Calculated properties

Al4 In3 P7 (R3m, rhombohedral)
functional: HSE06
remark: doubtful: it includes the strain energy of another functional's geometry
ΔHf: -0.53 eV/atom

Ge1 Ru2 Ti1 (P4/mmm, tetragonal)
functional: RPA@r2SCAN
ΔHf: -0.65 eV/atom

Ge5 Ir1 Ti2 (C222, orthorhombic)
functional: TM
ΔHf: -0.44 eV/atom

Pd4AuCuSn2 (Amm2)
functional: SOGGA
ΔHf: -0.42 eV/atom

In3YSb2S6 (Cm)
functional: PBEsol
ΔHf: -0.66 eV/atom

Ca4 Co2 N4 Ni1 Pt1 (Fmmm, orthorhombic)
functional: LDA
ΔHf: -0.92 eV/atom

TiTa5Pt2 (P-4m2)
functional: LAK
ΔHf: -0.53 eV/atom

ordered Sc0.5Ga0.25Al0.25N (P4mm, tetragonal)
functional: HSE06
ΔHf: -1.33 eV/atom

Cu3Mn (R-3m)
functional: optB86b-vdW
remark: not the ground state; doubtful: it includes the strain energy of another functional's geometry
ΔHf: 0.21 eV/atom

Ca2 F1 N1 (R-3m, rhombohedral)
functional: PBEsol
ΔHf: -2.13 eV/atom

Br1 H2 I3 K2 (P3m1, trigonal)
functional: PBEsol
ΔHf: -0.94 eV/atom

Co6 Sc3 Ti2 Zr1 (Cmmm, orthorhombic)
functional: r2SCAN+rVV10
remark: doubtful: it includes the strain energy of another functional's geometry
ΔHf: -0.38 eV/atom

Ge3 Te1 (P4/mmm, tetragonal)
functional: MACE-MPA-0 (machine-learned potential)
ΔHf: 0.15 eV/atom

Mo1 Si4 Ti1 (C2/m, monoclinic)
functional: r2SCAN+D3(BJ)-ATM
ΔHf: -0.45 eV/atom

Bi1 Br3 Cl3 Hg1 Rb1 (P1, triclinic)
functional: MS-PBEl
ΔHf: -1.00 eV/atom

ordered Pb2SnSTe1.5Se0.5 (C2, monoclinic)
functional: PET-OMat-S (machine-learned potential)
ΔHf: -0.42 eV/atom